Simulation summary

According to r²SCAN ΔSCF on r²SCAN+rVV10 geometries, a surface Al atom (bonded to 3 N, and to O of the adsorbate; 0.1 Å above the adsorbate-free surface's top heavy atom) beside intact adsorbed CO2 on bare AlN(10-10) (coverage 1.08 per nm²) (remark: its lab check passed, but had no case like this) has an Al 2p3/2 core-level shift with respect to the substrate line of 0.88 eV, an initial-state contribution to the Al 2p3/2 core-level shift relative to the substrate peak of 0.61 eV and a screening component of the substrate-referenced aluminum 2p3/2 binding-energy shift of 0.27 eV. At the r²SCAN ΔSCF on r²SCAN+rVV10 geometries level, a surface Al atom (bonded to 6 Ru and 2 Al, and to Hf of the adsorbate; 0.3 Å below the adsorbate-free surface's top heavy atom) beside intact adsorbed HfCl4 on bare RuAl(110) (coverage 1.00 per nm²) (remark: its lab check passed, but had no case like this; at best metastable, as a reacted form is lower) shows an Al 2p3/2 core-level shift with respect to the substrate line of -0.44 eV, an initial-state contribution to the Al 2p3/2 core-level shift relative to the substrate peak of -0.31 eV and a screening component of the substrate-referenced aluminum 2p3/2 binding-energy shift of -0.13 eV. At the PBEsol ΔSCF on r²SCAN+rVV10 geometries level, a surface Al atom (bonded to 3 O, and to O of the adsorbate; 0.4 Å above the adsorbate-free surface's top heavy atom) beside reacted hexafluoroacetylacetone (enol) (split into C5HF6O2 (on Al) and H (on O)) on clean (0001)-oriented α-Al2O3 surface (θ = 0.73 nm⁻²) (remark: its lab check passed, but had no case like this; other products may be lower) shows an Al 2p3/2 core-level shift with respect to the substrate line of 0.82 eV. At the HSE06 ΔSCF on r²SCAN+rVV10 geometries level, an Al atom (bonded to 3 N, and to O of the surface) of intact adsorbed Al(NMe2)3 on amorphous SiO2 with 4.1 OH per nm² (coverage 0.69 per nm²) (remark: not checked against measurements; one small patch, and a learned potential made the glass; the surface is metastable, as it has a lower form; at best metastable, as a reacted form is lower) shows a core-level Al 2p3/2 binding-energy shift (relative to Al bonded to 3 N in gaseous Al(NMe2)3) of 0.69 eV. At the PBEsol ΔSCF on r²SCAN+rVV10 geometries level, an Al atom (bonded to 2 C, and to 3 Ir of the surface) of intact adsorbed AlEt3 on bare Ir(111) surface (θ = 0.98 nm⁻²) (remark: not checked against measurements; partly dissociated, with a bond stretched by over 18%) shows a core-level Al 2p3/2 binding-energy shift (relative to Al bonded to 3 C in gaseous AlEt3, after adding the adsorbate-free surface's work function) of -0.44 eV. According to PBEsol ΔSCF on r²SCAN+rVV10 geometries, a surface Al atom (bonded to 6 Ni and 2 Al, and to O of the adsorbate; 0.2 Å above the adsorbate-free surface's top heavy atom) beside intact adsorbed AlMe2(OiPr) on bare, unpassivated (110) NiAl (θ = 1.08 nm⁻²) (remark: its lab check passed, but had no case like this) has an Al 2p3/2 core-level shift with respect to the substrate line of 0.32 eV. At the RPBE ΔSCF on r²SCAN+rVV10 geometries level, an Al atom (bonded to 3 C, and to N of the surface) of intact adsorbed AlMe3 on bare, unpassivated (100) TiN (θ = 0.86 nm⁻²) (remark: not checked against measurements) shows a core-level Al 2p3/2 binding-energy shift (relative to Al bonded to 3 C in gaseous AlMe3, after adding the adsorbate-free surface's work function) of -3.27 eV. At the r²SCAN ΔSCF on r²SCAN+rVV10 geometries level, an Al atom (bonded to O and 2 C) of gaseous isopropoxodimethylaluminium (AlMe2(OiPr)) (in the isolated-molecule limit) (remark: its lab check passed, but lacked some of these elements) shows a ΔBE(Al 2p3/2) vs. gas-phase AlCl3 (reference Al bonded to 3 Cl) of -3.20 eV, an Al 2p3/2 XPS shift due to initial-state effects, relative to Al with 3 bonded Cl neighbors in AlCl3 vapor of -3.26 eV and an Al 2p3/2 final-state shift (screening part only) vs. Al bonded to 3 Cl in AlCl3(g) of 0.06 eV.